First-principles data

formula	symmetry	case	method	remark	result
(V_N + H) near the interface of GaN(0001) with overlying Al2O3	-	Ga-face GaN(0001)/Al2O3, interface no. 1, 1.5 Å on the GaN side	r2SCAN	one site in one model; the defect moves or rebonds away from this site; includes a wider rearrangement of the stack; the passivant doesn't stay bonded at the defect; its depth differs with its charge; not checked against measurements	binding energy (positive if bound) relative to interstitial H 5.1 Å into the GaN (Fermi level at the VBM of GaN) 0.27 eV; binding energy (positive if bound) relative to interstitial H 5.1 Å into the GaN (Fermi level at mid-gap of GaN) 0.75 eV
amorphous SiO2 surface bearing 1.4 free OH groups per square nanometer	-	etch step (*O)2Si(OH)2 + H2O(g) → (*O)Si(OH)3 + *OH (H2O breaking the Si-O back bond; once the site has reacted with 1 H2O), four-coordinate Si site, Si-O = 1.61/1.62/1.63/1.63 Å in the initial state, 1.63 Å bond dissociates, 1.45 nm² periodic cell	HSE06-D3(BJ)//r²SCAN+rVV10 with a CCSD(T) cluster correction	r2SCAN+rVV10 missed its lab check on barriers; a higher saddle may lie on the way; one patch of a glass that a learned potential made; one site of one small amorphous model; the surface is metastable, as it has a lower form	activation barrier (from the adsorbed state) 1.57 eV; transition-state energy (relative to the separated reactants) 0.99 eV; reverse barrier 1.14 eV
β-Si3N4(0001) with 6.0 NH2 and 6.0 NH per nm²	-	C atom (in a molecule with no bond to the surface; bonded to 4 C) of intact adsorbed dicobalt hexacarbonyl tert-butylacetylene, coverage 0.67 per nm²	HSE06 ΔSCF on r²SCAN+rVV10 geometries	not checked against measurements	core-level C 1s binding-energy shift (relative to C bonded to 4 C in gaseous CCTBA) -0.89 eV
the aqueous cleavage of the Si-Ge bond of Si(OH)F2-GeH3 (a cluster model of SiGe) by F⁻	-	3 further explicit waters, etchant at 1 mol/L, associative path	DLPNO-CCSD(T)/CBS//B3LYP-D4 plus ωB97M-V/SMD solvation	this method missed its lab check; in ωB97M-V/SMD it lies below a neighboring minimum, so is no barrier from that side	Gibbs energy of the first transition state relative to the separated reactants (Si-F forms, 25 °C) 19.6 kJ/mol; Gibbs energy of the third transition state relative to the separated reactants (H transfer, 25 °C) 25.5 kJ/mol; Gibbs energy of the fourth transition state relative to the separated reactants (H transfer, 25 °C) 36.3 kJ/mol
diamond cubic Si	Fd-3m	As on Si's site next to Pt on Si's site, net spin 1 μB at charge 0 and 2 μB at charge -1	HSE06	the spin is unsure; such values missed their lab check	relaxation energy (charge 0, from the geometry of charge -1) 0.13 eV; Huang Rhys factor (charge 0, from the geometry of charge -1) 6.0; effective phonon energy (charge 0, along the 0/-1 configuration coordinate) 21 meV; relaxation energy (charge -1, from the geometry of charge 0) 0.12 eV; Huang Rhys factor (charge -1, from the geometry of charge 0) 5.8; effective phonon energy (charge -1, along the 0/-1 configuration coordinate) 20 meV
rutile (TiO2)	-	nearest-neighbor V_O–Mg_Ti pair, charge -1, spin 1/2, about C1 symmetry, nucleus: O with 3 Ti at 1.88 to 2.05 Å, 2.05 Å from the atom with the most spin, mean of 2 alike	HSE06	-	isotropic ¹⁷O hyperfine coupling a 5.20 MHz; axial ¹⁷O hyperfine coupling b (A∥ = a + 2b) -2.31 MHz; quadrupole coupling eQVzz/h of ¹⁷O 1.37 MHz; field-gradient asymmetry η 0.83; net spin on the atom (in its Voronoi cell) 0.015 electrons; net s spin on the atom (in its PAW sphere) -0.001 electrons
intermetallic Ni2Al3	P-3m1, trigonal	Nb solute, element-rich limits at μi = μi(pure element) or where a vacancy formation energy reaches zero, other compounds neglected	r2SCAN	this method missed its lab check; this route is in doubt	equilibrium activation energy of diffusion by Al vacancies, from its most stable site (Ni-rich) 2.74 eV; equilibrium activation energy of diffusion by Al vacancies, from its most stable site (Al-rich) 3.80 eV
amorphous In-Zn oxide (In:Zn = 2:1)	-	Zn atom (bonded to 4 O; 2.19 Å from the defect) at an O vacancy holding two H (charge +2; as one H on metal and a hydroxyl; the missing O was bonded to 2 In and 2 Zn; nearest metals Zn at 2.2 Å, In at 2.2 Å, Zn at 2.3 Å, In at 2.6 Å and In at 2.9 Å)	LAK on r²SCAN geometries	such values missed their lab check; a learned potential made the glass; includes a lasting rearrangement of the glass	quadrupole coupling C_Q of ⁶⁷Zn 22.7 MHz
hexagonal La2O3	P-3m1	Y on La's site next to Y on La's site, charge +1, spin 1/2, about Cs symmetry, nucleus: La with 7 O at 2.31 to 3.07 Å, 3.07 Å from the atom with the most spin, mean of 2 alike	HSE06	the isotropic part lacks core polarization	isotropic ¹³⁹La hyperfine coupling a -5.19 MHz; axial ¹³⁹La hyperfine coupling b (A∥ = a + 2b) 3.61 MHz
amorphous In-Ga-Zn-O (In:Ga:Zn = 2:3:1)	-	In atom (bonded to 5 O; 3.58 Å from the defect) at an O vacancy holding one H (charge -1; as H on metal; the missing O was bonded to 2 In, 1 Ga and 1 Zn; nearest metals In at 2.1 Å, Zn at 2.1 Å, Ga at 2.3 Å, In at 2.9 Å and Ga at 3.4 Å)	r2SCAN	not checked against measurements; a learned potential made the glass; it may ionize in a larger cell; metals trap two of the electrons, and in HSE06 such forms are almost never as stable as charge +1; without the cell's charged background, about 0.2 eV higher per unit of positive charge; with the core hole its sign may differ	initial-state In 1s binding-energy shift (relative to its element's mean in the defect-free film) 0.27 eV; initial-state In 1s binding-energy shift (relative to the same atom without the defect) 0.34 eV
ferroelectric LiNbO3	R3c	interstitial Pd	HSE06	a lower state may be missing; less sure for a partly filled d or f shell; a charge may not be stable; the host's gap is unsure; the guest may have taken a host atom's site; this method missed its lab check	transition level above valence band (+1/0) 3.67 eV; transition level below conduction band (+1/0) 1.46 eV
4H-SiC	-	nearest-neighbor V_Si–P_Si pair, 4H, q = -2, point group C1 (approximately Cs)	HSE06 at r²SCAN's lattice	-	bond length P-C (the shortest at the defect) 1.694 Å
hydroxylated m-ZrO2(-111) at a bridging OH coverage of 4.5 nm⁻²	-	C atom (bonded to 2 N, and to Zr of the surface) of intact adsorbed 1,3-dimethylimidazol-2-ylidene, at a coverage of 0.75/nm²	r²SCAN ΔSCF on r²SCAN+rVV10 geometries	not checked against measurements; a bond of the surface opens	core-level C 1s binding-energy shift (relative to C bonded to 2 N in gaseous IMe) 0.33 eV; initial-state part of the C 1s shift (relative to C bonded to 2 N in gaseous IMe) 1.62 eV; final-state (screening) part of the C 1s shift (relative to C bonded to 2 N in gaseous IMe) -1.29 eV
amorphous InGaZnO4 with 6.9 OH per nm²	-	band of the antisymmetric C-H stretch of CH2 bonded to C and O (3 modes per cell) at the reacting site after the step O-H* + Si(OEt)4 → O-Si(OEt)3* + EtOH, 1.2 nm² cell	PBEsol	not checked against measurements; one small patch, and a learned potential made the glass; the product may have lower forms; rough, from few k-points	infrared intensity (per cell, summed over both in-plane directions) 31 km/mol
W	Im-3m, cubic	ordered substitutional alloy with Mn occupying 1/16 of the W sites, charge-neutral W15Mn cell with Pm-3m symmetry	r2SCAN	good to about 1 Å³	volume change per Mn atom (from the pure host) -2.5 Å³
(110)-oriented CuCl surface	-	ligand transfer Cl* + CH3COOH → CH3COO* + HCl, which hands CH3COO to a top Cu atom (originally bonded to 3 Cl), surface unit cell of 1.60 nm²	HSE06-D3(BJ)//r²SCAN+rVV10	not checked against measurements; the ligand ends on another atom; the product has a lower form; the whole slab distorted, so it may not be the real surface	reaction energy (from the separated reactants to the separated products) 1.21 eV
alpha-Al2O3	R-3c, rhombohedral	nearest-neighbor La_Al–Ga_Al pair, charge -1, spin 1/2, about C1 symmetry, nucleus: O with 2 Al at 1.79 to 1.90 Å, 1 Ga at 2.12 Å and 1 La at 2.13 Å, 2.12 Å from the atom with the most spin	r²SCAN on HSE06 geometries	this charge is never the stable one; in a test radical the isotropic part was over 25% off the all-electron value	isotropic ¹⁷O hyperfine coupling a -40.5 MHz; axial ¹⁷O hyperfine coupling b (A∥ = a + 2b) -6.47 MHz
Pmc21 MgZnO2 doped with 1.3×10^21 cm^-3 Sb on Mg sites (6.25% substitution)	-	ordered alloy, neutral dopant supercell, cell not relaxed after doping (undoped r2SCAN lattice), m site, no spin-orbit	TASK on r²SCAN geometries	not checked against measurements; another form is close in energy, and other methods may prefer it	spectral weight kept by the unfolded band (at the Fermi surface) 50 %; share of the band on Sb (at the Fermi surface) 25 %; share of the band on the replaced atom before doping (at the Fermi surface) 0.5 %
reaction Rh(C2H4)2(Cp)* → Rh(C2H4)(Cp)* + C2H4* on Rh(211) precovered with 7.9 NH per nm²	-	1.78 nm² surface supercell	harmonic transition-state theory on r²SCAN+rVV10//rev-vdW-DF2	the same calculation in rev-vdW-DF2 missed its lab check on clean surfaces' barriers; the layer rearranges into a higher form than its reference, and a lower one may exist; any barrier to entering the layer is left out; the slab's lower magnetic state isn't used; may be too fast, as any rise to the separated fragments isn't counted	log10 of the reaction probability per collision from the gas (300 °C, if the layer doesn't block it) -2.8
C	Fd-3m, cubic	nearest-neighbor H_i–V_C pair, spin magnetic moments of 1 and 2 μB in charge states 0 and -1, respectively	DD-r²SCAN	may be a broken-symmetry spin state; such values missed their lab check	relaxation energy (charge 0, from the geometry of charge -1) 0.12 eV; Huang Rhys factor (charge 0, from the geometry of charge -1) 1.4; effective phonon energy (charge 0, along the 0/-1 configuration coordinate) 86 meV; relaxation energy (charge -1, from the geometry of charge 0) 0.12 eV; Huang Rhys factor (charge -1, from the geometry of charge 0) 1.4; effective phonon energy (charge -1, along the 0/-1 configuration coordinate) 84 meV
titanium nitride TiN	Fm-3m, cubic	isolated 1.06 nm thick (100) slab, 5 atomic layers thick, top surface covered by an ordered oxygen overlayer at 5.6 atoms nm⁻²	PBEsol on rescaled r²SCAN geometries	this method missed its lab check on elements' work functions; partly reconstructed from the ideal cut	work function (mean of the top and bottom faces) 5.02 eV
scission of the Si-N bond of Si(OH)3-NH2 (a Si3N4 model cluster) by OH⁻ in aqueous solution	-	microsolvated by 2 extra waters, 1 mol/L etchant, associative route	ωB97M-V/SMD//B3LYP-D4	this method missed its lab check; ωB97M-V's Si-N barriers are far below those from measured etch rates	gas-phase electronic part of the Gibbs energy barrier at 25 °C 23.3 kJ/mol; continuum solvation part of the Gibbs energy barrier at 25 °C 27.2 kJ/mol; zero-point part of the Gibbs energy barrier at 25 °C -7.0 kJ/mol; thermal enthalpy part of the Gibbs energy barrier at 25 °C -0.7 kJ/mol; entropic (-TΔS) part of the Gibbs energy barrier at 25 °C 1.5 kJ/mol
p(2×2) asymmetric-dimer phase of clean Si0.5Ge0.5(100)	-	C atom (in CH3; bonded to 3 H, and to Si of the surface) of reacted InMe3 (split into CH3In (on Ge and Si), CH3 (on Ge) and CH3 (on Si)), at a coverage of 0.82/nm²	HSE06 ΔSCF on r²SCAN+rVV10 geometries	its lab check passed, but had no case like this; one random arrangement of the alloy; other products may be lower	core-level C 1s binding energy (from the vacuum level of the adsorbate-free surface, calibrated to one measured line) 288.87 eV
α-AlF3(01-12) at its sixfold site	-	reaction AlI* + F* + SiI4(g) → AlI2* + SiFI3(g) at a top Al atom (originally bonded to 6 F), 1.92 nm² cell	RPBE//r²SCAN+rVV10	not checked against measurements; a state may be metastable	reaction energy of the ligand's uptake 0.99 eV
NH3(ads) on Mo(321) with an initial acetylacetonate coverage of 1.8 per nm²	-	1.67 nm² cell, acac: acetylacetonate	optB88-vdW//rev-vdW-DF2	the same calculation in rev-vdW-DF2 missed its lab check on clean surfaces; the layer has a lower arrangement that the search missed	adsorption energy (negative if bound) -1.18 eV
amorphous HfOF2	-	reaction Hf(C2H5)4* → Hf vacancy + Hf(C2H5)4(g) at a top Hf atom (originally bonded to 6 F), surface unit cell of 1.39 nm²	r²SCAN+rVV10	not checked against measurements; one site of one small amorphous model	desorption energy of the etch product 2.52 eV
beryllium selenide BeSe	F-43m, cubic	under [100] uniaxial tensile stress	r2SCAN	not checked against measurements; in r2SCAN an instability sets in before the peak	engineering tensile strain at the peak stress 50 %
amorphous In-Ga-Zn-O (In:Ga:Zn = 2:1:2)	-	Ga atom (bonded to 5 O at 1.91 to 2.00 Å), quenched structure 7, no defects	r²SCAN with semicore states	such values missed their lab check; a learned potential made the glass	quadrupole coupling C_Q of ⁷¹Ga 18.3 MHz
gaseous Ru(thd)3	-	from the crystal with space group C2/c, 4 formula units per primitive cell, hypothetical packing copied from the Sc analogue, an ordered model of a disordered crystal	r²SCAN on geometries relaxed in each spin	-	energy of the S = 3/2 state relative to the S = 1/2 state 162 kJ/mol
O2 adsorbed on (112)-oriented, Si-terminated tetragonal WSi2 after prior adsorption of 12.9 O atoms/nm²	-	1.24 nm² surface supercell	optB88-vdW//rev-vdW-DF2	the same calculation in rev-vdW-DF2 missed its lab check on clean surfaces; the surface itself rearranges; the layer rearranges into a higher form than its reference, and a lower one may exist; it may split as it lands; may include a further rebuilding of the surface	adsorption energy (negative if bound) -2.81 eV
third transition state in the aqueous cleavage of the Si-O bond of Si(NH2)3-OSiH3 (a cluster model of silicon oxynitride) by HF2⁻ with NH4⁺	-	3 further explicit waters, etchant at 1 mol/L, its parts already together, associative path; at this point: Si-O forms and H transfer	ωB97M-V/SMD//B3LYP-D4	-	Si-O Wiberg bond order (bond to the leaving group) 0.67; intrinsic atomic orbital charge on the central Si 1.82 e; intrinsic atomic orbital charge on the leaving O -1.02 e; Si-O Wiberg bond order (forming bond) 0.11
Ti at the Mo(110)/bilayer graphene coincidence interface	-	solute replacing Mo at its most open site, area per solute 1.12 nm², 16:22 surface unit-cell matching, misorientation 6.2°, graphene ε = -0.1% / -2.6%	r²SCAN+rVV10	not checked against measurements; an idealized interface, with no sites tried inside the graphene	segregation energy from a substitutional site in bulk Mo (negative if bound) -0.55 eV